Task: estimate the r2SCAN+rVV10 on r2SCAN geometries result for cleavage through a sheet of interstitial O in the (111) plane of CoSi2 (space group Fm-3m) (fluorite-type structure, 2.05 O per nm² or 1 per 4 primitive cells of the plane, neutral cell, cut between atomic planes 1.53 Å apart, with Si outermost on both sides) (remark: not checked against measurements).
Answer: segregation energy per O atom from the bulk to the relaxed fracture surface (negative for an embrittler) -1.44 eV, relative change in relaxed cleavage energy compared with the pristine crystal -12.3 % and relaxed cleavage energy (sum over both faces) 3.37 J/m^2